Simulation summary

MnCo2Ge (space group Fm-3m), -0.8% uniaxial strain along [111] / PBEsol (remark: without LO-TO splitting) / highest zone-center phonon 286 cm-1
trigonal CsZnBiF₆ (space group No. 149), -1.5% biaxial strain in the (10-10) plane / PBEsol (remark: without LO-TO splitting) / highest zone-center phonon 429 cm-1